Computed values

| Formula | Space group | Method | Result |
|---|---|---|---|
| Ce7IrBr12 (cerium iridium bromide) | R-3 | r2SCAN+U | ρλ figure of merit along the worst transport axis 240 ×10⁻¹⁶ Ω m²; degree of spin polarization of the current -88 % |
| Hf-Bi compound HfBi | Cmcm | DFT-r2SCAN | g(EF) 0.49 per eV per atom |